[HSE06 hybrid DFT] triclinic NiHf11O24 [P-1]: computed band-gap energy = 1.94 eV
[r2SCAN meta-GGA] Lu2TiO5 [Cmcm]: computed band-gap energy = 3.37 eV
[HSE06 hybrid DFT] tetragonal DyUO4 [I4_1/amd] (remark: 4f levels left out): computed band-gap energy = 2.61 eV
[HSE06 hybrid DFT] Sr2Ca3O(O2)4 [C2/m]: computed band-gap energy = 5.20 eV